First-principles data

Within DFT-r2SCAN, Co₂NiSn₃ in Cmmm is found to have a maximum atomic magnetic moment μ_max of 1.02 μ_B, a J_s of 0.00 T, an abs(P(E_F)) of 0.00 % and an energetic preference for ferromagnetism over the lowest-lying alternative ordering of -32 meV per magnetic atom.

Ni₄Th₃O₄ in I4/mmm was studied in DFT-r2SCAN (remark: the magnetic order is undecided), where its maximum atomic magnetic moment μ_max equals 0.34 μ_B, its J_s equals 0.04 T, its abs(P(E_F)) equals 57 % and its energetic preference for ferromagnetism over the lowest-lying alternative ordering equals 0.0 meV per magnetic atom.

Within DFT-r2SCAN, Ge₂Ru₃O₁₀ in P-42₁m is found to have a maximum atomic magnetic moment μ_max of 0.91 μ_B and a J_s of 0.00 T.

Ga₃SnRu₄(BO₃)₈ in P-1 was studied in DFT-r2SCAN (remark: the magnetic order is undecided), where its maximum atomic magnetic moment μ_max equals 0.47 μ_B, its J_s equals 0.10 T, its abs(P(E_F)) equals 100 % and its energetic preference for ferromagnetism over the lowest-lying alternative ordering equals 0.1 meV per magnetic atom.

Ni₇CrNb₁₆O₄₈ in C2 was studied in r2SCAN+U (remark: the magnetic order is undecided), where its maximum atomic magnetic moment μ_max equals 2.84 μ_B, its J_s equals 0.14 T and its energetic preference for ferromagnetism over the lowest-lying alternative ordering equals -6 meV per magnetic atom.

Gd₂Cr₃O₁₂ in Fddd was studied in DFT-r2SCAN (remark: the magnetic order is undecided), where its maximum atomic magnetic moment μ_max equals 6.85 μ_B, its J_s equals 0.00 T and its energetic preference for ferromagnetism over the lowest-lying alternative ordering equals 0.0 meV per magnetic atom.

Within DFT-r2SCAN, CoIrZnAl in F-43m is found to have a maximum atomic magnetic moment μ_max of 1.25 μ_B, a J_s of 0.00 T, an abs(P(E_F)) of 0.00 % and an energetic preference for ferromagnetism over the lowest-lying alternative ordering of -133 meV per magnetic atom.

Within DFT-HSE06, RbSr₃Cu₁₁GaO₁₆ in Cm is found to have a maximum atomic magnetic moment μ_max of 0.69 μ_B, a J_s of 0.03 T and an energetic preference for ferromagnetism over the lowest-lying alternative ordering of -102 meV per magnetic atom.

Cu₃Al₄O₈ in P-1 was studied in r2SCAN+U, where its maximum atomic magnetic moment μ_max equals 0.70 μ_B, its J_s equals 0.00 T and its energetic preference for ferromagnetism over the lowest-lying alternative ordering equals -0.9 meV per magnetic atom.

La25Ti in P63/m was studied in DFT-r2SCAN, where its maximum atomic magnetic moment μ_max equals 2.15 μ_B, its J_s equals 0.00 T, its abs(P(E_F)) equals 0.00 % and its energetic preference for ferromagnetism over the lowest-lying alternative ordering equals -265 meV per magnetic atom.

Within r2SCAN+U, Zn₂Fe₃RhO₈ in R-3m is found to have a maximum atomic magnetic moment μ_max of 4.01 μ_B, a J_s of 0.00 T and an energetic preference for ferromagnetism over the lowest-lying alternative ordering of -7 meV per magnetic atom.

GdHg₁₆Be₃PSe₁₉ in P1 was studied in HSEsol, where its maximum atomic magnetic moment μ_max equals 7.00 μ_B and its J_s equals 0.08 T.